{"formula": "unsupported (110) nanosheet comprising 6 cationic layers of t-ZrO₂ (P42/nmc)", "case": "indexed on a 3.6 × 3.6 × 5.2 Å cell, with 1 HCl taken up on each face per 26 Å² cell", "xc": "HSE06 on r²SCAN+rVV10 geometries", "remark": "not checked against measurements; the film left that phase as it relaxed, and what it became depends on the search", "slab energy in excess of the bulk crystal and free HCl at 0 K, divided by the total area of both surfaces [J m-2]": 0.161, "total energy referenced to the bulk monoclinic (P21/c) crystal and isolated HCl molecules at T = 0 K [meV per cation]": 139.8, "E_ads per HCl on the clean slab (negative if exothermic) [eV]": -2.680}
{"formula": "a free-standing (100) film of 8 cation layers cut from tetragonal (P42/nmc) HfO2", "case": "indexed on a 3.6 × 3.6 × 5.2 Å cell, at +3% biaxial strain, bare", "xc": "one-shot HSE06 on r²SCAN+rVV10 orbitals and geometries", "remark": "not checked against measurements; the film left that phase as it relaxed, and what it became depends on the search", "(E_slab − N·E_bulk)/(2A), with E_bulk at the same strain as the slab [J m-2]": 1.185, "E_rel (ref. bulk m-phase, P21/c, at zero strain) [meV per cation]": 559.3}